| Formula | Space group | System | Theory | Remark | Result | measured |
|---|---|---|---|---|---|---|
| TiTa | P4/nmm | (100) surface, 14.7 Å film | SG4 | - | workfunction 3.51 eV | - |
| Hf5Co2Sb | Fmmm | - | TM | - | DOS within ~0.4 eV of E_F 1.008 states/eV per atom | - |
| Pb5S2I6 | C2/m, no. 12 | - | vdW-DF-cx | - | calculated bandgap 1.68 eV | optical gap 2.0 eV (approximate value, reflection spectra) |
| YWN3 | Pmc21 | (010) surface, 11.8 Å film | r²SCAN | - | IP 5.18 eV | - |
| Ti2V13W12 | Cm, no. 8 | dopants far apart | TM | - | DOS within ~0.4 eV of E_F 1.096 states/eV per atom | - |
| Fe5Pt5Pd2 | C2/m, no. 12 | - | EAM (force field) | - | G_VRH 50.09 GPa; E_Hill 139.4 GPa; polycrystalline Poisson's ratio ν (Hill average) 0.391; speed of sound (longitudinal, polycrystalline) 4.253 km s⁻¹; S-wave velocity of the polycrystalline material 1.797 km s⁻¹; Debye temperature from elastic constants 256.6 K | - |
| TiMnO4 | P21/c, no. 14 | neutral Mn-site vacancy (VMn), 36 atoms/cell | DD-RSH-CAM | doubtful | calculated largest E_g near the Fermi energy 0.787 eV | - |
| dizirconium silicide (10-10) surface | P-62m, no. 189 | film thickness 6.3 Å | HSEsol | - | DOS within ~0.2 eV of E_F 1.080 states/eV per atom | - |
| KNaCuAs | P21/m, no. 11 | Cu-site Cd (CdCu), 1 out of 8 | GGA-PBEsol | - | substitution energy E_sub 0.55 eV | - |
| Ba2Sn3O8 | C2/m, no. 12 | - | MACE-MPA-0 (machine-learned potential) | - | bulk modulus 92 GPa | - |
| orthorhombic lanthanum titanium trioxide | - | La-site Cd (CdLa), with 25% cadmium | HSE | - | DOS within ~0.4 eV of E_F 0.311 states/eV per atom | - |
| MgZr3Co2 | P4/mmm, no. 123 | - | GGA-PBEsol | - | cell volume per atom 17.9 Å³ per atom | - |
| LaScAl4 | F-43m, no. 216 | Sc-site Zr (ZrSc), 1 out of 4 | BLYP | doubtful: it includes the strain energy of another functional's geometry | substitution energy E_sub 0.15 eV | - |
| RbBaBr3 (100) surface | Pmmn, no. 59 | film thickness 9.8 Å | HSE12s | - | calculated bandgap 4.97 eV | - |
| Ta3B2 | P4/mbm | S substituting for B, 1 in 12 | r²SCAN | - | DOS within ~0.4 eV of E_F 0.231 states/eV per atom | - |
| B2 TiRu | Pm-3m | Sc substituting for Ru, 12.5% Sc | BEEF-vdW | - | DOS within ~0.4 eV of E_F 0.656 states/eV per atom | - |
| MgIr2Sn2 (0001) surface | P-3m1, no. 164 | film thickness 10.8 Å | HSE | - | workfunction 4.71 eV | - |
| Hf5SSe8Te | Cm | - | PET-MAD-S 1.6+D3(BJ) (machine-learned potential) | - | bulk modulus 31 GPa | - |
| TiMoSiC3 | P3m1, no. 156 | neutral antisite C on the Si sublattice (CSi) (site 1 of 2), 48-atom simulation cell, with respect to the elemental phases | r²SCAN | - | formation energy 5.12 eV | - |
| B2CS | I-42d | (110) surface, 7.3 Å film | GGA-PBEsol | - | IP 5.03 eV | - |
| MgHf2Ni4Al | P-3m1, no. 164 | - | HSEsol | - | DOS within ~0.2 eV of E_F 0.458 states/eV per atom | - |
| HfSn3S5Se3 | Pm, no. 6 | - | r2SCAN+D3(BJ) | - | lattice parameter a 8.820 Å; length of lattice vector b 3.713 Å; cell length c 8.918 Å | - |
| Ge2Sb3O10 | C2/m, no. 12 | - | r²SCAN | - | cell volume per atom 12.0 Å³ per atom | - |
| Nb3MoAl2C2 (11-20) surface | P3m1, no. 156 | film thickness 7.7 Å | GGA-PBEsol | - | γ_surf 2.87 J/m2 | - |
| MgCd2SeTe2 | P1, no. 1 | Se-site Sb (SbSe) (next to 2 Cd and 2 Mg), 1 out of 6 | B3LYP | doubtful | calculated largest E_g near the Fermi energy 0.876 eV | - |
| Mg3Ga2Al | - | (010) film, about 7 Å thick ({001} on the underlying tetragonal axes), with In for the outermost Mg | HSE | doubtful | DOS within ~0.2 eV of E_F 0.361 states/eV per atom | - |
| Hg3Te2S | C2, no. 5 | - | GGA-PBEsol | - | crystallographic density D_x 8.778 g/cm³; average nearest-neighbor distance 2.598 Å; lattice parameter a 21.21 Å; length of lattice vector b 4.410 Å; cell length c 7.703 Å; conventional unit cell angle β 111.0 degrees | - |
| SrMg5Y4 | P4/mmm, no. 123 | Y-site La (LaY) (next to 8 Mg and 6 Y), 1 out of 16 | r²SCAN | - | DOS within ~0.4 eV of E_F 0.937 states/eV per atom | - |
| WCo5Pt6 | Cmmm | (010) surface, 17.0 Å film | r²SCAN | - | γ_surf 2.20 J/m2 | - |
| Hf2Nb2TaTi3C8 | P1, no. 1 | - | HSE12+SOC | - | DOS within ~0.4 eV of E_F 0.190 states/eV per atom | - |
| ScSbTe3 (010) surface | Pnma, no. 62 | film thickness 8.4 Å | HSE | - | CBM depth below vacuum 4.01 eV | - |
| Sr3Zn8Ga3 | C2/m | neutral Ga vacancy (4-fold site), 28-atom cell, from the pure elements | r²SCAN | doubtful: a label or description may not fit the structure that was computed | formation energy 1.16 eV | - |